Calculated properties

At the PBE0-D3(BJ)/SMD//B3LYP-D4 level, the oxidation of the Si–Si bond in the silicon cluster model SiH(SiH3)2-SiH3 by HO2⁻ in aqueous solution (1 mol L⁻¹ etchant, stepwise oxidation mechanism, no extra explicit waters) (remark: this method missed its lab check; with so few waters the barrier may be far off) shows a maximum Gibbs energy rise from the reactants or any minimum to a later transition state at 25 °C of 25.0 kJ/mol and a log10 of the pseudo-first-order Eyring rate constant per bond in s⁻¹ at 25 °C and 1 mol/L etchant of 8.4.

According to r²SCAN, a Zn atom (bonded to 5 O; 2.21 Å from the defect) at an O vacancy (charge +2; the missing O was bonded to 2 In and 2 Zn; nearest metals Zn at 2.2 Å, In at 2.5 Å, Zn at 2.6 Å, In at 2.7 Å and Zn at 3.6 Å) in amorphous oxide with a metal composition of In:Ga:Zn = 3:1:1 (remark: such values missed their lab check; a learned potential made the glass) has a nuclear quadrupole coupling constant C_Q of ⁶⁷Zn of 33.1 MHz and an electric field gradient asymmetry parameter of 0.29.

According to DD-r2SCAN, the Ni interstitial in monoclinic HfO2 (M_tot = 0 μ_B at q = 0, M_tot = 1 μ_B at q = -1) (remark: a lower electronic state was found; one charge is never the lowest (negative U); the host also self-traps holes; such values missed their lab check) has a luminescence band width at 0 K for capture of a hole by the defect with charge -1 of 0.56 eV.

According to HSE06 on r2SCAN geometries, Sb_Al at the Sb core of the 90° Shockley partial dislocation in AlSb [F-43m, No. 216] (Burgers vector 1/6⟨112⟩, line along ⟨110⟩, glide plane (111), core structure: glide set, with the double-period reconstruction, one defect per 17.5 Å of line) (remark: the same calculation in r2SCAN missed its lab check in Si; includes the potential of a charged line, which depends on the cell) has a segregation energy to the dislocation with E_F at VBM + 0.31 eV, sign chosen so that positive means attraction of 0.17 eV and a segregation energy to the dislocation with E_F at VBM + 1.01 eV, sign chosen so that positive means attraction of 1.66 eV.

According to r²SCAN, Ag at the Σ11 (113)[1-10] symmetric tilt grain boundary in bcc Mo (solute swapped for a Mo atom 1.5 Å from the plane of the boundary, one per 0.99 nm² of boundary area) (remark: this method missed its lab check) has an E_seg vs. substitutional solute in bulk Mo (E_seg < 0: segregation favored) of -0.54 eV.

At the HSE level, substitutional Ba on the Si site in CN4Si2 [Aea2, No. 41] (remark: this charge state isn't settled) shows a distance between Ba and its nearest neighbor N in the -1 charge state of 2.52 Å, a Ba off-site displacement, q = -1 of 1.54 Å, a distance between Ba and its nearest neighbor N in the -2 charge state of 2.51 Å and a Ba off-site displacement, q = -2 of 1.32 Å.

According to transition-state theory on rev-vdW-DF2 on r2SCAN+rVV10 geometries, one H2 molecule in a-Sc2O3 (remark: not checked against measurements; a learned potential made the glass; for the intact gas, which may also react with the glass; uncertain by an order of magnitude or more; a real film may be far more permeable; in some cells the top is approximate, as no saddle converged, or a lower path may be missing) has a dilute-gas permeability at 25 °C (log10 of the value in mol/(m s Pa), median of 5 cells) of -50.2, a dilute-gas permeability at 200 °C (log10 of the value in mol/(m s Pa), median of 5 cells) of -36.8 and a dilute-gas permeability at 400 °C (log10 of the value in mol/(m s Pa), median of 5 cells) of -30.0.

According to r²SCAN, interstitial Cu at the Σ7 (21-30) twin boundary in WC-type TaN (area per solute atom of 0.90 nm²) (remark: not checked against measurements; it's nearly two separate defects in one place) has a minimum segregation energy over all sites, referenced to an interstitial site in bulk TaN (negative = attractive) of -6.21 eV.

According to rev-vdW-DF2//r2SCAN+rVV10, the reaction Al* + THF(g) → Al(THF)* at a top Al atom (originally bonded to 3 F and 3 O) on fluorinated α-phase Al2O3(0001) with 10.2 F per square nanometre (rebuilt surface structure, A_cell = 1.37 nm²) (remark: not checked against measurements; the surface has many rebuilt forms, and lower ones may exist) has an energy change on ligand uptake of -2.08 eV.

At the PBEsol ΔSCF on r2SCAN+rVV10 geometries level, a Cl atom (in ClSi; bonded to Si) of reacted SiCl4 (split into ClSi (on Ta) and 3 × Cl (on Ta)) on uncovered (110) face of tantalum (adsorbed at a surface density of 0.81 × 10¹⁴ per cm²) (remark: not checked against measurements; other products may be lower) shows a Cl 2p3/2 binding energy shift relative to Cl bonded to Si in gas-phase SiCl4 (work function of the adsorbate-free surface added) of -2.90 eV.

According to HSE06-D3(BJ)//r2SCAN+rVV10, the reaction N-H* + P(NMe2)3 → N-P(NMe2)2* + HNMe2 (first ligand exchange) on β-Si3N4(0001) surface with 6.0 NH2/nm² and 6.0 NH/nm² (periodic cell with a 1.50 nm² cross section) has a slab LUMO energy relative to vacuum after the reaction step (any gaseous product removed) of -0.81 eV.

According to LAK on r2SCAN geometries, an In atom (neighbours O at 2.07, 2.10 and 2.14 Å; nearest metal Zn at 3.24 Å; 1.65 Å from the defect) with the most spin in its sphere at an O vacancy with one H 3.3 Å away (charge 0; as H on metal; the missing O was bonded to 1 In, 1 Ga and 1 Zn; the metals nearest to the vacant site are In at 1.7 Å, Zn at 2.1 Å, In at 2.2 Å, Ga at 3.4 Å and In at 3.5 Å) in amorphous oxide with a metal composition of In:Ga:Zn = 2:1:2 (remark: a learned potential made the glass; this form is never the stable one in HSE06) has a s-projected atomic spin population (PAW sphere) of 0.142 electrons, a p spin population ρ_p inside the atom's PAW sphere of 0.103 electrons and an on-site d spin population (PAW sphere) of -0.003 electrons.

At the HSE level, interstitial Pd in zinc-blende ZnSe [F-43m] (remark: a lower state may be missing; less sure for a partly filled d or f shell; the host's gap may be too narrow; this method missed its lab check) shows an E(+1/0) - E_VBM of 0.83 eV and an E_CBM - E(+1/0) of 1.59 eV.

At the optB88-vdW//rev-vdW-DF2 level, Ru(dmpd)2* → Ru(CH3C(CH)CHC(CH2)CH3)(dmpd)* + H* on Ru(0001) with 3.8 NH nm⁻² preadsorbed (1.59 nm² cell, dmpd: 2,4-dimethylpentadienyl) (remark: the same calculation in rev-vdW-DF2 missed its lab check on clean surfaces' barriers; any barrier to entering the layer is left out) shows an apparent activation energy relative to the gas-phase reactant of -0.51 eV.

At the r²SCAN level, a Zn atom (bonded to 3 O; 3.77 Å from the defect) at an O vacancy holding one H (charge -1; as H on metal; the missing O was bonded to 1 In and 2 Zn; nearest metals Zn at 1.7 Å, In at 1.9 Å, Zn at 2.0 Å, Zn at 3.1 Å and Zn at 3.4 Å) in indium zinc oxide (amorphous, 1 In per 1 Zn) (remark: not checked against measurements; a learned potential made the glass; it may ionize in a larger cell; metals trap two of the electrons, and in HSE06 such forms are almost never as stable as charge +1; without the cell's charged background, about 0.2 eV higher per unit of positive charge; with the core hole its sign may differ) shows an initial-state Zn 1s binding energy relative to the average for zinc in the defect-free film of 0.60 eV and a Zn 1s binding energy shift in the initial-state approximation, relative to the same atom without the defect of 0.01 eV.

According to PBE0-D3(BJ)//ωB97X-D3(BJ), the gas-phase protolysis Ti(CH3)2Cp2 + N2H4 → Ti(NH2NH)(CH3)Cp2 + CH4 (remark: the same calculation in ωB97M-V missed its lab check on transition metals' reaction enthalpies) has a heat of reaction ΔH at 298 K of -106.0 kJ/mol.